Calculated properties

Q: What does r²SCAN+rVV10 give for Ti3C2Cl2/single-layer MoSi2N4?
A: The rigid work of separation is 0.292 J/m2, the sheet-to-surface distance is 3.261 Å, the contact work function is 4.744 eV and the sheet-induced vacuum level shift is -0.014 eV.

Task: estimate the r²SCAN+rVV10 result for PdBi2/single-layer MoSSe (S side down).
Answer: rigid work of separation 0.383 J/m2, sheet-to-surface distance 3.346 Å, contact work function 3.811 eV and sheet-induced vacuum level shift 0.091 eV